Simulation summary

Within SCAN+rVV10, Mg2ScWS5O in P1, triclinic (remark: doubtful: it includes the strain energy of another functional's geometry) is found to have a ΔE_mix vs. R3 Mg2ScWO6 and R3 Mg2ScWS6 of 54.77 meV/atom.